DFT results

r²SCAN run on SrGa2P2 [P6_3/mmc] finished: mean electron effective mass = 0.33 m_e
r²SCAN run on RbHg2ScTe4 [I222] finished: mean electron effective mass = 0.59 m_e
HSE run on CsKTeSe [P3m1], -1.2% uniaxial strain along [11-20] finished: mean electron effective mass = 0.36 m_e
MN15-L run on SrPbSn2O6 [I-42m], +3% biaxial strain in the (100) plane finished: mean electron effective mass = 0.38 m_e